DFT results

PBEsol ΔSCF on r2SCAN geometries gives a nearest-neighbor Be_In–P_In pair in zinc-blende InP (charge -1, atom: P with 4 P at 2.29 to 2.85 Å, part of the defect) (remark: such values missed their lab check, which had only other elements; one k-point can split like atoms by about 0.3 eV) a P 2p BE shift vs. pristine crystal of 1.20 eV. HSE06 ΔSCF on r2SCAN geometries predicts that the point defect Cu_Ga in zinc-blende GaP (F-43m, cubic) (charge -2, atom: P with 1 Cu at 2.27 Å and 3 Ga at 2.32 Å, 2.3 Å from the defect) (remark: such values missed their lab check, which had only other elements; one k-point can split like atoms by about 0.3 eV) has a P 2p BE shift vs. pristine crystal of -1.08 eV.